Simulation summary

We ran PET-OMat-S (machine-learned potential) on MgSn4Se5 [R-3m, rhombohedral] (+0.5% (0001) biaxial strain) and found that its E_strain is 0.238 meV atom⁻¹ and its direction-averaged in-plane stress σ_ip (positive for tension) is 0.286 GPa.
When BaCo2GeP [I4mm, tetragonal] is calculated with OFR2 (remark: doubtful: it includes the strain energy of another functional's geometry), the E_form is -0.7 eV per atom.
We ran DFT-PBEsol on La2TiTe [R-3m, rhombohedral] (remark: not the ground state) and found that its frequency of the lowest Γ-point optical mode (negative values denote imaginary frequencies) is 26.63 cm⁻¹.
When Mo2NiRh [Pmm2, orthorhombic] is calculated with DFT-PBEsol, the electron-phonon resistivity at 300 K is 14 micro-ohm cm.